B2 P1 Sb1 (R3m, No. 160) / PBEsol on HSE06 bands+SOC / directionally averaged electron mobility at room temperature 565.8 cm² V⁻¹ s⁻¹ / electron mobility in the ab plane at room temperature 548.1 cm² V⁻¹ s⁻¹ / c-axis electron mobility at room temperature 601.1 cm² V⁻¹ s⁻¹ / μn (∥ strain plane, avg., 300 K) 548.1 cm² V⁻¹ s⁻¹ / 300 K electron mobility, perpendicular to the plane of strain 601.1 cm² V⁻¹ s⁻¹
InGaN2 (R-3m) / PBEsol on HSE06 bands+SOC / directionally averaged electron mobility at room temperature 589.1 cm² V⁻¹ s⁻¹ / electron mobility in the ab plane at room temperature 583.3 cm² V⁻¹ s⁻¹ / c-axis electron mobility at room temperature 600.6 cm² V⁻¹ s⁻¹ / electron mobility along the stress direction at room temperature 600.6 cm² V⁻¹ s⁻¹ / average electron mobility perpendicular to the stress at room temperature 583.3 cm² V⁻¹ s⁻¹ / isotropically averaged hole mobility (T = 300 K) 73.16 cm² V⁻¹ s⁻¹
yttrium aluminum nitride YAlN2 (P3m1, No. 156) / PBEsol on HSE06 bands+SOC / directionally averaged electron mobility at room temperature 360.9 cm² V⁻¹ s⁻¹ / electron mobility in the ab plane at room temperature 404.6 cm² V⁻¹ s⁻¹ / c-axis electron mobility at room temperature 273.6 cm² V⁻¹ s⁻¹ / μn (∥ strain plane, avg., 300 K) 404.6 cm² V⁻¹ s⁻¹ / 300 K electron mobility, perpendicular to the plane of strain 273.6 cm² V⁻¹ s⁻¹
rock-salt MgSe (Fm-3m), +1.5% uniaxial strain along [110] / PBEsol on HSE06 bands+SOC / directionally averaged electron mobility at room temperature 140.0 cm² V⁻¹ s⁻¹ / electron mobility along the stress direction at room temperature 160.6 cm² V⁻¹ s⁻¹ / average electron mobility perpendicular to the stress at room temperature 129.7 cm² V⁻¹ s⁻¹ / isotropically averaged hole mobility (T = 300 K) 34.35 cm² V⁻¹ s⁻¹ / μp (∥ stress, 300 K) 11.98 cm² V⁻¹ s⁻¹ / mean hole mobility transverse to the applied stress at room temperature 45.53 cm² V⁻¹ s⁻¹